First-principles data

Q: What does r2SCAN+rVV10 give for the etch step *ZnF2 + *O + HF(g) + H2O(g) → *ZnF2-F + *O-H + H2O(g) (HF splitting its H-F bond over ZnF2 and O, with H2O as the proton's relay) on fluorinated wurtzite ZnO(0001), with 5.6 bridging F per nm² (1.08 nm² cell) (remark: the polar slab has an unscreened field)?
A: The transition-state Bader charge of the reacting Zn atom is 1.41 e and the transition-state Bader charge of the reacting F atom is -0.78 e.